First-principles data

When AlSiTe [R-3m] is calculated with HSE06, the unsigned change in HSE06 E_g for an in-plane tensile strain of 1% is 3.4 meV.